Simulation summary

ScSb5Se3Te6 (Cm), sheet, 2 layers; rVV10; cleavage energy Ecl: 0.41 J/m2
BaCa2Mg (P4mm), (110) surface, 5.8 Å film; HSE06; theoretical VBM–CBM gap: 0.00 eV
Zr₂VTe₄ (C2/m); PBEsol; net magnetic moment μ: 0.31 Bohr magnetons per atom
In2Ga2S3Se (Cm), sheet, 2 layers; SCAN; theoretical VBM–CBM gap: 1.85 eV
H4FeNBr3 (P63), P substituting for N, 1 in 4; HSE06; theoretical energy separation between the highest filled and lowest empty states: 2.753 eV; total spin moment ms of the cell: 16 μ_B; maximum local spin moment: 3.611 μ_B
SrCu, thin film exposing the (11-20) face, thickness ~8 Å, Au replacing the outermost Cu atoms; HSE06 (remark: doubtful: this k-mesh is coarse for a metal); workfunction: 2.86 eV
Ti2TaW2Mo4 (C2/m), (100) surface, 12.7 Å film; r2SCAN+SOC; workfunction: 4.21 eV
CaAuZn2Ge (I4mm), neutral Au vacancy, 25-atom cell; PBEsol; DOS within ~0.4 eV of EF: 0.363 states/eV per atom
ScCoTiSi₂ (C2/m), neutral titanium antisite on the silicon site (3-fold site), pure-element reservoirs, 30-atom supercell; PBEsol; defect formation enthalpy ΔHf: 2.42 eV
Ba2AgO4 (I4/mmm); LDA; DOS within ~0.2 eV of EF: 0.489 states/eV per atom
ScCoP (Pnma), (010) surface, 3.7 Å film; PBEsol+DMFT; maximum PM-phase persistent d-shell moment: 0.107 μ_B; largest instantaneous d-shell magnetic moment: 1.371 μ_B
Pd₂AuZn₆ (P-62m); PET-OMAD-S (machine-learned potential); stiffness matrix element C44: 19.79 GPa; νH: 0.400; longitudinal sound velocity vl (polycrystalline): 3.863 km/s; shear sound speed (polycrystalline): 1.578 km/s; Debye temperature (elastic): 218.4 K